DFT results

| Formula | Symmetry | Functional | Remark | Highest Γ-point phonon frequency [cm-1] |
|---|---|---|---|---|
| ordered Hg0.4Zn0.6S0.6Te0.4 | No. 160 | PET-OMAD-S (machine-learned potential) | without LO-TO splitting | 319 |
| GaAl2AsP2 | No. 8 | DFT-PBEsol | without LO-TO splitting | 439 |